a single Ti adatom on Ru(0001) under 1.5% of biaxial tension | r2SCAN+rVV10 | nearest-neighbor Ru distance at the saddle point of the minimum-barrier hop 2.31 Å | perpendicular height at the transition state for the most favourable hop, referenced to the clean surface's highest atom 1.75 Å | Bader charge at the saddle point of the lowest-barrier hop 1.11 e | absolute value of the Hirshfeld-projected spin moment on the adatom, easiest-hop TS 0.00 μ_B
a single W adatom on Al(111) with Ru in a quarter of its top layer | r2SCAN+rVV10 (remark: the adatom is metastable, as it's lower once it enters or rearranges the surface; the adatom is partly embedded, or the surface buckles under it; functionals disagree on its spin; the added element's arrangement is assumed) | nearest-neighbor Ru distance at the lowest-energy site 2.36 Å | adatom height at the lowest-energy site, relative to the outermost atom of the clean surface 0.95 Å | abs(μ_spin) on the adatom (Hirshfeld, lowest site) 1.25 μ_B
a single W adatom on one layer of pseudomorphic Ru on Pt(111) | PBEsol (remark: the added element's arrangement is assumed) | nearest-neighbor Ru distance at the saddle point of the minimum-barrier hop 2.25 Å | perpendicular height at the transition state for the most favourable hop, referenced to the clean surface's highest atom 1.55 Å | Bader charge at the saddle point of the lowest-barrier hop 0.51 e | absolute value of the Hirshfeld-projected spin moment on the adatom, easiest-hop TS 0.00 μ_B
a single In adatom on bare RuAl(110) | rev-vdW-DF2 | nearest-neighbor Ru distance at the saddle point of the minimum-barrier hop 2.58 Å | perpendicular height at the transition state for the most favourable hop, referenced to the clean surface's highest atom 2.57 Å | Bader charge at the saddle point of the lowest-barrier hop 0.38 e | absolute value of the Hirshfeld-projected spin moment on the adatom, easiest-hop TS 0.00 μ_B